1. hexagonal SrIn3 [P6_3/mmc], at the r2SCAN equilibrium geometry: HSE06 + Boltzmann transport with a constant mean free path (remark: not checked against measurements) transverse ordinary magnetoresistance Δρ/ρ_0 (three-axis mean, B × mean free path = 100 T·nm) 3.4 %, transverse ordinary magnetoresistance Δρ/ρ_0 (three-axis mean, B × mean free path = 1000 T·nm) 80 %, orbital contribution to the longitudinal magnetoresistance at Bλ = 100 T nm, averaged over x, y and z 1.4 %, orbital contribution to the longitudinal magnetoresistance at Bλ = 1000 T nm, averaged over x, y and z 24 %
2. rutile titania [P4_2/mnm], Fe-for-Ti substitution (Fe_Ti), charge 0, spin 2, about D2h symmetry, nucleus: O with 2 Ti at 1.88 to 1.89 Å and 1 Fe at 2.05 Å, 2.05 Å from the atom with the most spin, mean of 2 alike: r²SCAN on HSE06 geometries (remark: in a test radical the isotropic part was over 25% off the all-electron value) ¹⁷O Fermi contact term -18.0 MHz, uniaxial hyperfine constant b of the oxygen-17 nucleus (A∥ = a + 2b) -2.52 MHz
3. amorphous In-Ga oxide (In:Ga = 1:2), O atom (bonded to 1 In and 2 Ga; 3.46 Å from the defect) at an O vacancy (charge 0; the missing O was bonded to 2 In and 2 Ga; nearest metals Ga at 1.5 Å, In at 1.9 Å, In at 2.3 Å, Ga at 2.5 Å and Ga at 3.4 Å): LAK on r²SCAN geometries (remark: such values missed their lab check; a learned potential made the glass) ¹⁷O QCC (C_Q) 2.50 MHz
4. monolayer ZrS2 on monolayer GaSe (parallel, AbbA CaB stacking), stacking sequence read from the bottom up, capital letters denote anions, lattice-matched by strain: LDA (remark: not checked against measurements) valence band edge E_v relative to the vacuum above the top surface -5.961 eV, E_C − E_vac,top -5.500 eV
5. monoclinic hafnia, Hf-site vacancy (V_Hf), total spin moment of 1 μB in the -1 charge state and 0 μB in the -2 charge state, with a metastable structure in the -2 charge state: HISS + one-dimensional multiphonon theory with HSE06 coupling (remark: one charge is never the lowest (negative U); one vibration describes it poorly; depends on where the coupling is taken; such values missed their lab check badly, and real capture can be far faster) direct multiphonon-emission cross section for conduction-band electron capture at room temperature, q = -1 1.2e-21 cm²
6. amorphous In-Zn mixed oxide with a molar In-to-Zn ratio of 1:5, In atom (bonded to 5 O at 2.10 to 2.35 Å), non-defective cell, melt-quench realization 1: LAK on r²SCAN geometries (remark: such values missed their lab check, which had only other elements; a learned potential made the glass; the sign means little, as η is near 1) quadrupole coupling constant C_Q of ¹¹⁵In -101 MHz
7. SiI2* → SiI* + I* on the Si-terminated NiSi2(111) surface: harmonic transition-state theory on RPBE//rev-vdW-DF2 (remark: no saddle, as the path falls straight to the products; a reactant or product has no intact minimum) base-10 logarithm of the per-site reverse rate constant in s⁻¹ at 300 °C and unit coverages 10.3
8. β-Si3N4(0001) with 6.0 NH2 and 6.0 NH per nm², etch step (*N)2(*NH)SiH + H2O(g) → (*N)2SiH(OH)···*NH2 (H2O adding across the Si-N back bond (to *NH)), 1.50 nm² cell: r²SCAN+rVV10 dipole change Δμ per cell along the outward surface normal (adsorbed-product state minus starting surface) -0.02 e Å
9. TiN (100), bare, reaction Ru(PhEt)(Et-chd) → Ru(PhEt)* + Et-chd* (Ru(PhEt)(Et-chd) = (1-ethyl-1,4-cyclohexadiene)(ethylbenzene)ruthenium) at a full inhibitor layer of aniline (bound by aniline → C6H6N* + ½ H2; 4.5 per nm²), less one molecule per cell,, cell footprint 1.78 nm², gas pressure set to 10 Pa: transition-state theory on rev-vdW-DF2//r²SCAN+rVV10 (remark: not checked against measurements; a by-product's leaving isn't counted; a higher saddle may lie on the way; from a constrained structure, not a true saddle; its electronic state is in doubt; with estimated vibrations) log10 of the net rate per site in s⁻¹ at 150 °C, ignoring competing reactions -25.1, log10 of the net rate per site in s⁻¹ at 250 °C, ignoring competing reactions -20.6, log10 of the net rate per site in s⁻¹ at 350 °C, ignoring competing reactions -17.5
10. interstitial O in amorphous InGaZnO4 of low density (5.24 g/cm³), at a site where it rests at charge 0 as a peroxide ion, with O bonded to Ga at 1.99 Å, In at 2.21 Å, and O bonded to Zn at 2.07 Å, In at 2.25 Å, Zn at 2.29 Å: HSE06 (relaxed in HSE06) (remark: a learned potential made the glass; not checked against measurements, and a related check on crystals missed; one site in one model; a lower form of another sort isn't counted) (0/−) charge transition level below the CBM 0.39 eV, (0/−) charge transition level above the VBM 2.15 eV
11. an O vacancy near the interface of orthorhombic Hf0.5Zr0.5O2(100) on amorphous SiO2, 0.3 Å into the orthorhombic Hf0.5Zr0.5O2 from interface 2, at a site bonded to 1 Hf + 1 Si + 1 Zr: HSE (remark: one site in one model; a metastable level; the defect moves or rebonds away from this site; this method missed its lab check) (+2/+1) charge transition level above the VBM of orthorhombic Hf0.5Zr0.5O2 4.43 eV, transition level below conduction band of orthorhombic Hf0.5Zr0.5O2 (+2/+1) 1.13 eV, trap energy E_T − E_V for the +2/+1 transition, with respect to the a-SiO2 valence band 4.89 eV, (+2/+1) charge transition level below the CBM of amorphous SiO2 2.59 eV, (+1/0) charge transition level above the VBM of orthorhombic Hf0.5Zr0.5O2 3.24 eV, transition level below conduction band of orthorhombic Hf0.5Zr0.5O2 (+1/0) 2.32 eV
12. 6.25 cat.% Si-doped tetragonal ZrO2 (P42/nmc) with 3.12% uncompensated O vacancies per O site, unstressed, disorder represented by a single Zr30Si2O62 quasirandom cell: GGA-PBEsol (remark: not checked against measurements) mean electronic dielectric constant 5.96
13. α-germanium monoselenide, Sn-for-Ge substitution (Sn_Ge): r²SCAN+rVV10 with HSE06 band edges only thermodynamically stable charge state 0.00 e
14. the reaction Ru(C2H5)Cp(CO)2* → RuCp(CO)2* + C2H5* on Ru(10-11): harmonic transition-state theory on rev-vdW-DF2 (remark: this method missed its lab check on barriers; further bonds break past the saddle) log₁₀ of the forward rate constant k_f (s⁻¹) at 200 °C 7.1, log₁₀ of the forward rate constant k_f (s⁻¹) at 300 °C 8.3, log₁₀ of the forward rate constant k_f (s⁻¹) at 400 °C 9.1, base-10 logarithm of the per-site reverse rate constant in s⁻¹ at 300 °C and unit coverages -5.6, log10 of the reactive sticking probability at 300 °C 0.0
15. AlH(N(CH3)2)* → Al(N(CH3)2)* + H* on W(110): harmonic transition-state theory on RPBE//rev-vdW-DF2 log₁₀ of the forward rate constant k_f (s⁻¹) at 200 °C 12.7, log₁₀ of the forward rate constant k_f (s⁻¹) at 300 °C 12.8, log₁₀ of the forward rate constant k_f (s⁻¹) at 400 °C 12.9, base-10 logarithm of the per-site reverse rate constant in s⁻¹ at 300 °C and unit coverages 10.1
16. gas-phase reaction MnCp(CO)2(CNMe) → MnCp(CO)2 + CNMe, CNMe: methyl isocyanide: a collision-limit estimate on ωB97M(2)//PBE0-D3(BJ) (remark: not checked against measurements; far from the other functionals; a ground state's spin is unsure) upper limit of log10 k∞ (k∞ in s⁻¹) at 200 °C -14.8, upper limit of log10 k∞ (k∞ in s⁻¹) at 300 °C -8.9, upper limit of log10 k∞ (k∞ in s⁻¹) at 400 °C -4.7
17. SiH3OCH(CH3)2(ads) → CH3CH(CH3)O(ads) + SiH3(ads) on C54-phase TiSi2(111) with Si termination: harmonic transition-state theory on rev-vdW-DF2 (remark: this method missed its lab check on barriers; a lower path, on which other bonds change too, may exist; the barrier may be too low, as DFT didn't follow the whole path; DFT didn't follow the whole path) log₁₀ of the forward rate constant k_f (s⁻¹) at 200 °C 5.0, log₁₀ of the forward rate constant k_f (s⁻¹) at 300 °C 6.1, log₁₀ of the forward rate constant k_f (s⁻¹) at 400 °C 6.8, base-10 logarithm of the per-site reverse rate constant in s⁻¹ at 300 °C and unit coverages 4.6, log10 of the reactive sticking probability at 300 °C -5.6
18. HfZrO4 [Pc], Al on Hf's site next to a vacancy of O, polar orthorhombic phase, Hf and Zr in alternate (001) planes, charge -1, on the O site with 2 Hf at 2.13 to 2.25 Å and 2 Zr at 2.13 to 2.26 Å, atom: Hf with 6 O at 2.05 to 2.23 Å, 2.1 Å from the defect: r²SCAN ΔSCF (remark: such values missed their lab check, which had only other elements; the frozen core may make Hf's shifts 10 to 20% too large) Hf 4f core-level shift relative to the perfect crystal -1.16 eV, initial-state component of the hafnium 4f XPS chemical shift, referenced to the defect-free host -0.69 eV, ΔE_B(Hf 4f) due to final-state effects (vs. the pristine host) -0.47 eV
19. monoclinic ZrO2 [P21/c], interstitial H next to interstitial H, charge +1, spin 1/2, about C1 symmetry: PBEsol on HSE06 geometries (remark: this charge is never the stable one) total hydrogen spin population 0.01 electrons, total oxygen spin population 0.31 electrons, total zirconium spin population 0.68 electrons
20. gaseous SiH3(StBu), name: (tert-butanethiolato)silane: ωB97X-D3(BJ) Si partial atomic charge (Hirshfeld) 0.27 e, Hirshfeld atomic charge of each terminal H bound to the Si centre -0.07 e, Hirshfeld charge on the tert-butanethiolato ligand -0.04 e
21. Si (silicon), B–Fe complex (B_Si–Fe_i), charge +1, spin 2, about Cs symmetry, nucleus: B with 4 Si at 2.10 to 2.17 Å and 1 Fe at 2.17 Å, part of the defect, 2.17 Å from the atom with the most spin: r²SCAN on HSE06 geometries ¹¹B quadrupolar coupling constant C_Q -0.59 MHz, Voronoi atomic spin population ρ 0.080 electrons
22. interstitial H in a non-crystalline In-Ga-Zn mixed oxide (In:Ga:Zn = 4:2:3 by moles of metal): HSE (remark: a learned potential made the glass; not checked against measurements; only 10 of 24 sites gave a value; a larger cell would probably lower r2SCAN's barrier at most sites) standard deviation among sites of the lowest single-hop barrier for hydrogen hopping from a metal to a hydroxyl, charge state -1 0.46 eV
23. SiH(NMe2)3 adsorbed on Ge(100)-(2×1), with one Cl on each dimer atom, coverage 0.78 per nm², intact: r²SCAN+rVV10 (remark: the gap nearly closes, so it's sensitive to the cell and method) shortest nonbonded N···Cl distance between adsorbate N and surface Cl 3.10 Å, maximum adsorption-induced Si–N bond length change 0.013 Å
24. Sn_Zn defect near the interface between amorphous Al2O3 and the amorphous InGaZn4O7 beneath it, within non-crystalline InGaZn4O7, 0.3 Å from interface no. 1: HISS (remark: one site in one model; the glass itself may hold the carrier; the same calculation in HSE06 missed its lab check) trap energy E_T − E_V for the +2/0 transition, with respect to the a-InGaZn4O7 valence band 3.16 eV